Simulation summary

At the r2SCAN ΔSCF on HSE06 geometries level, a Si atom (bonded to 3 Si at 2.36 to 2.49 Å; 2.1 Å from the defect's centre; 7.0 Å into the Si from the interface) at a Si vacancy (charge 0; 6.7 Å into the Si from the interface) in a stack of SiO2 on Si(110) (remark: atoms' shifts narrowly missed their lab check; one small model of the interface; the frozen core made Si's shifts 12% too large in test molecules) shows a change in the same atom's Si 2p binding energy on introducing the defect of 0.00 eV. At the r2SCAN ΔSCF level, a carbon–nitrogen defect pair (C(Si)–N(Si)) in diamond cubic Si (Fd-3m) (charge -1, atom: Si with 1 N at 1.83 Å and 3 Si at 2.36 to 2.42 Å, 1.8 Å from the defect) (remark: such values missed their lab check; one k-point can split like atoms by about 0.3 eV; the frozen core may make Si's shifts 10 to 20% too large) shows a binding-energy shift of the Si 2p photoemission peak from its position in the defect-free material of 0.66 eV, an initial-state term of ΔEB(Si 2p) (defective minus perfect crystal) of 0.58 eV and a screening contribution to the Si 2p binding-energy shift with respect to the pristine crystal of 0.08 eV. At the PBEsol ΔSCF on r2SCAN geometries level, a vacancy–hydrogen defect pair (V(N)–H(i)) in beta-N4Si3 (charge +2, on the N site with 3 Si at 1.73 Å, atom: Si with 3 N at 1.66 Å, 2.4 Å from the defect) (remark: such values missed their lab check; the frozen core may make Si's shifts 10 to 20% too large) shows a binding-energy shift of the Si 2p photoemission peak from its position in the defect-free material of 1.66 eV. At the HSE06 ΔSCF on r2SCAN geometries level, N on O's site next to N on O's site in Si2N2O (Cmc21) (charge 0, atom: Si with 4 N at 1.70 to 1.74 Å, 1.7 Å from the defect) (remark: such values missed their lab check; the frozen core may make Si's shifts 10 to 20% too large) shows a binding-energy shift of the Si 2p photoemission peak from its position in the defect-free material of -0.43 eV.